DFT results

crystal, symmetry, functional, result
Cu2FePd4Pt2, "Imm2, No. 44", PBEsol+DMFT, largest lasting moment of a d shell in the paramagnet 2.905 μB; largest instantaneous moment of a d shell 3.037 μB
Au2CoCuIn, "P3m1, No. 156", PBEsol+DMFT, largest lasting moment of a d shell in the paramagnet 0.901 μB; largest instantaneous moment of a d shell 1.577 μB; mass enhancement of the quasiparticles 2.233
FeMnNi5Pt, "Amm2, No. 38", PBEsol+DMFT, largest lasting moment of a d shell in the paramagnet 3.612 μB; largest instantaneous moment of a d shell 3.762 μB
NTi6Y2, "P-3m1, No. 164", PBEsol+DMFT, largest lasting moment of a d shell in the paramagnet 0.192 μB; largest instantaneous moment of a d shell 1.639 μB; mass enhancement of the quasiparticles 1.234